RPBE run on diffusion of the pair of substitutional Sn and a vacancy on Si sites along the (131) twin boundary in C54 TiSi2, with a the shortest axis and c the longest (remark: not checked against measurements) finished: segregation energy relative to the same defect in bulk TiSi2 (negative = favourable) = -1.32 eV